PtAl2 (Fm-3m), fluorite-type structure, in biaxial tension in (100), equal strains in the plane, free along its normal by RPBE -> average biaxial true stress at 0.8% equibiaxial strain 1.09 GPa, average biaxial true stress at 2% equibiaxial strain 2.76 GPa, average biaxial true stress at 4% equibiaxial strain 5.76 GPa, average biaxial true stress at 6% equibiaxial strain 8.72 GPa, average biaxial true stress at 8% equibiaxial strain 11.3 GPa, average biaxial true stress at 10% equibiaxial strain 13.6 GPa
Al$_{3}$Sc (scandium trialuminide) (Pm$\bar{3}$m), L1₂, equal biaxial tensile strain within (111), zero stress normal to the plane by RPBE (remark: past the first instability in r2SCAN) -> average biaxial true stress at 12% equibiaxial strain 11.2 GPa, average biaxial true stress at 14% equibiaxial strain 11.7 GPa, average biaxial true stress at 16% equibiaxial strain 12.0 GPa, average biaxial true stress at 18% equibiaxial strain 12.2 GPa, average biaxial true stress at 20% equibiaxial strain 12.4 GPa, average biaxial true stress at 22% equibiaxial strain 12.4 GPa
WC (tungsten carbide) (P$\bar{6}$m2), isostructural with WC, stretched biaxially to equal strains in the (10$\bar{1}$0) plane, thickness free to change by RPBE (remark: past the first instability in r2SCAN) -> average biaxial true stress at 12% equibiaxial strain 60.1 GPa, average biaxial true stress at 14% equibiaxial strain 62.8 GPa, average biaxial true stress at 16% equibiaxial strain 63.2 GPa, average biaxial true stress at 17% equibiaxial strain 62.9 GPa, average biaxial true stress at 18% equibiaxial strain 59.3 GPa